DFT results

compound & space group & method & absorption cross section per unit volume of a small sphere in water from 400 to 700 nm [μm²/μm³] & absorption cross section per unit volume of a small sphere in water from 700 to 1350 nm [μm²/μm³] \\
\hline
Y2PdGe3 & P6/mmm & DFT (r2SCAN) & 13 & 5.4 \\
BaSrRu$_2$Si$_2$ & P4mm & r2SCAN+rVV10 & 20 & 13 \\
Y5Rh2Ag & I4/mcm & DFT (r2SCAN) & 20 & 5.4 \\
Ta$_2$VB$_6$ & P6/mmm & DFT (r2SCAN) & 20 & 2.8 \\
rock-salt EuSe & Fm$\bar{3}$m & r2SCAN+rVV10 & 6.3 & 9.6 \\
LaRu$_2$RhB$_2$ & Cmmm & DFT (r2SCAN) & 12 & 5.6 \\
NbVAs & Pnma & DFT (r2SCAN) & 13 & 4.5 \\
Zn$_3$Al$_5$ & P4/mmm & DFT (r2SCAN) & 3.6 & 0.95 \\